intermetallic Mg4Rh3Au(100) surface [I4/mmm] was studied in r²SCAN, where its specific surface energy equals 1.55 J/m².

GeTe2(310) surface [Ibam] was studied in r²SCAN+rVV10, where its specific surface energy equals 0.18 J/m².

A (113) slab of InAlSb2 (indium aluminum antimonide) [P-4m2] was studied in r²SCAN+rVV10, where its specific surface energy equals 0.73 J/m².

A (110) slab of BaSrTi2O6 (barium strontium titanium oxide) [P4/mmm] was studied in r²SCAN+U, where its specific surface energy equals 1.27 J/m².

The (210) surface of Ta6AlSb [Pm-3] was studied in r²SCAN, where its specific surface energy equals 2.28 J/m².

A (331) slab of Cs2LiBiF6 (cesium lithium bismuth fluoride) [Fm-3m] was studied in r²SCAN, where its specific surface energy equals 0.29 J/m².

intermetallic Mn6RhPt(100) surface [P4/mmm] was studied in r²SCAN, where its specific surface energy equals 1.98 J/m².

RbH3P2O6(11-1) surface [P-1] was studied in r²SCAN+rVV10, where its specific surface energy equals 0.29 J/m².

Within r²SCAN, intermetallic LaSnBi(010) surface [Cmcm] is found to have a specific surface energy of 0.87 J/m².

Within r²SCAN, the (110) surface of SiO2 [Cm] (remark: may be polar) is found to have a specific surface energy of 1.13 J/m². When SiO2 (phase not stated) is measured, the mean surface energy is 0.307 J/m² (silica).

Within LDA, the (0001) surface of Zr5Al3N [P63/mcm] is found to have a specific surface energy of 2.09 J/m².

A (011) slab of Ca2ZnGe3 (calcium zinc germanide) [Fddd] was studied in r²SCAN, where its specific surface energy equals 0.59 J/m².

Within r²SCAN, the (01-12) surface of BiMgO3 [R3] (remark: may be polar) is found to have a specific surface energy of 0.65 J/m².

Within r²SCAN, CdCr2S4 thiospinel(311) surface is found to have a specific surface energy of 0.93 J/m².

PH4Br(201) surface [P4/nmm] was studied in r²SCAN+rVV10, where its specific surface energy equals 0.35 J/m².

Within r²SCAN, a (010) slab of Ta2CoB2 (tantalum cobalt boride) [Immm] is found to have a specific surface energy of 3.37 J/m².

Within r²SCAN+rVV10, ZnSiBi2(102) surface [I-42d] is found to have a specific surface energy of 0.60 J/m².

Within r²SCAN, a (110) slab of CsKTe3 (cesium potassium telluride) [Cmc2_1] is found to have a specific surface energy of 0.16 J/m².

Within r²SCAN+U, rhombohedral LaCuO3(12-32) surface is found to have a specific surface energy of 1.36 J/m².

Within r²SCAN, a (001) slab of Ba2O(SO4) [C2/m] is found to have a specific surface energy of 0.32 J/m².

A (310) slab of Ca3LaSb3 (calcium lanthanum antimonide) [P2_13] was studied in r²SCAN+rVV10, where its specific surface energy equals 0.90 J/m².

A (103) slab of CaMn2F6 (calcium manganese fluoride) [P4_2/mnm] was studied in r²SCAN+U, where its specific surface energy equals 0.61 J/m².

NaFe2GeN(100) surface [Cmcm] was studied in r²SCAN, where its specific surface energy equals 1.16 J/m².

intermetallic Mn2FeSn3(001) surface [Cmmm] was studied in r²SCAN, where its specific surface energy equals 0.91 J/m².